| crystal | space group | system | functional | remark | result |
|---|---|---|---|---|---|
| amorphous indium-gallium oxide (1:5 In:Ga) | - | Ga atom (bonded to 4 O; 2.99 Å from the defect) at an O vacancy holding one H (charge +1; as H on metal; the missing O was bonded to 4 Ga; nearest metals Ga at 1.9 Å, Ga at 2.1 Å, Ga at 2.5 Å, Ga at 2.7 Å and Ga at 3.0 Å) | r²SCAN | not checked against measurements; a learned potential made the glass; the structure isn't a minimum in HSE06; includes a lasting rearrangement of the glass; without the cell's charged background, about 0.2 eV higher per unit of positive charge; with the core hole its sign may differ | initial-state Ga 1s core-level binding energy shift relative to the Ga average in the defect-free film -0.17 eV; initial-state ΔBE(Ga 1s) vs. the same atom without the defect 0.04 eV |
| I/CoSi2(111) (Si-Co-Si trilayer termination) at 0.9 I nm⁻², from the clean surface | - | A = 1.10 nm² per surface cell | r²SCAN+rVV10 | from a provisional projection | mean I-Co ICOHP for added I bonded to 1 Co and 1 Si -1.14 eV; mean I–Co ICOBI bond order of added I atoms bonded to 1 Co and 1 Si 0.25; average I–Si ICOHP of added I atoms bonded to 1 Co and 1 Si -3.49 eV; mean iodine–silicon bond order ICOBI for newly added iodine bonded to 1 cobalt and 1 silicon 0.59 |
| hexagonal La2O3 with a bare (0001) surface | - | I atom (bonded to 3 La of the surface) of reacted SiH2I2 (split into H2ISi (on La and O) and I (on La)), 0.83 nm⁻² coverage | HSE06 ΔSCF on r²SCAN+rVV10 geometries | its lab check passed, but had no case like this; other products may be lower; a little less sure, as it converged slowly | BE(I 3d5/2) relative to E_vac of the surface prior to adsorption (single-line experimental calibration) 623.49 eV |
| (001) silicon with HfO2 over an interlayer of SiO2 | - | O atom (bonded to 3 Hf at 2.02 to 2.25 Å; 2.3 Å from the defect's centre; 3.3 Å into the amorphous HfO2 from the SiO2/HfO2 interface nearest the channel's upper face) at an O vacancy (charge +2; 2.7 Å into the amorphous HfO2 from the SiO2/HfO2 interface nearest the channel's upper face) in a stack | HSE06 ΔSCF | atoms' shifts narrowly missed their lab check; one small model of the interface; a final state kept from drawing electrons into an empty level | O 1s chemical shift relative to the same atom in the absence of the defect 0.83 eV |
| bixbyite In2O3 | Ia-3, cubic | (Mo_{In} + Ga_{In}) complex, charge +2, spin 1/2, on the In site with 6 O at a mean 2.19 Å and the In site with 6 O at a mean 2.19 Å, about C1 symmetry, nucleus: In with 6 O at 2.15 to 2.35 Å, 3.36 Å from the atom with the most spin | HSE06 | - | ¹¹⁵In nuclear quadrupole coupling constant 207 MHz; asymmetry parameter η 0.32; spin density integrated over the atom's Voronoi cell 0.003 electrons; integrated s spin density inside the atomic PAW sphere 0.002 electrons; PAW-sphere p spin population of the atom 0.001 electrons |
| reaction SiCl4* → SiCl3* + Cl* on Ni-terminated δ-Ni2Si(100) (axes b < a < c) precovered with 5.7 Cl per nm² | - | lateral cell area: 1.05 nm² | harmonic transition-state theory on optB88-vdW//rev-vdW-DF2 | the same calculation in rev-vdW-DF2 missed its lab check on clean surfaces' barriers; DFT didn't follow the whole path; may be too fast, as any rise to the separated fragments isn't counted | log10 of the forward rate constant in s⁻¹ at 200 °C 3.7; log10 of the forward rate constant in s⁻¹ at 300 °C 5.2; log10 of the forward rate constant in s⁻¹ at 400 °C 6.2 |
| Ti2AlN | P63/mmc, hexagonal | vacancy-assisted Sc migration, substituting for Al, as a complex with a vacant Al site | r²SCAN | - | μ(Sc) at the transition state 0 μ_B; transition-state relaxation volume 8.7 Å3; minimum Sc-Ti distance at the transition state 2.80 angstrom; minimum Sc-Al distance at the transition state 2.94 angstrom |
| (111) face of bare silver | - | ordered monolayer of the phosphonic acid C6H2F5O3P (R-PO(OH)2 → RPO3H* + ½ H2, R = pentafluorophenyl), 2-molecule cell, 3.97 molecules/nm² | BEEF-vdW on rev-vdW-DF2 geometries | not checked against measurements | SAM formation energy per molecule vs the unfunctionalized surface and gas-phase precursor (negative if exothermic) -1.13 eV; work function of the surface without the monolayer 4.67 eV |
| rock salt MgO | - | point defect P_{i}, defects of charge -1, ignoring scattering from mobile carriers | r²SCAN + T-matrix and Boltzmann transport | this method missed its lab check on dopants that give free carriers; the defect's scattering is probably a little low | defect concentration for a 10% reduction in lattice thermal conductivity at 300 K 1.1e+19 cm⁻³; defect concentration for a 50% reduction in lattice thermal conductivity at 300 K 1.5e+20 cm⁻³ |
| surface obtained by adding 7.1 H atoms per nm² to bare W(110) | - | recoil ejection of WH from the surface, outward normal recoil on the WH moiety as a whole, bridging ligands shared with neighbours included, surface coordination 10 W-W/2 W-H/2 H-W, W 1.07 Å down from the highest atom, 0.85 nm² surface cell, 0 K | r²SCAN | - | average W–W bond distance to the substrate before the kick 2.91 angstrom; mean length of its W-H bonds to the surface before the kick 2.01 angstrom; mean length of its H-W bonds to the surface before the kick 2.05 angstrom; W-H interatomic distance within the group, before the kick 1.89 angstrom; net Bader charge on the group before the kick -0.08 e; net atomic charge from Bader analysis of the W atom about to be kicked 0.35 e |
| O3≡Ge• dangling bond near the GeO2/Ge(111) interface | - | d_int = 5.9 Å (in a-GeO2, from interface #2) | HISS | one site in one model; its depth differs with its charge; the same calculation in HSE06 missed its lab check | effective electron correlation energy, U_eff, of the defect in charge state 0 0.33 eV |
| Si(100)-(2×1), with one Cl on each dimer atom | - | etch step ClF3(g) → ClF (near the surface, with no covalent bond to it) + F (held as an anion, near the surface but with no covalent bond to it) + F (on the site's own Si), with the surface's Si-Si parted (the first reaction of ClF3 near the Si-Si dimer bond of (*Si)2(*SiCl)SiCl), 1.18 nm² cell | r²SCAN+rVV10 | so low a frequency is only rough | transition-state imaginary frequency ν‡ (lower limit) 145 cm^-1 |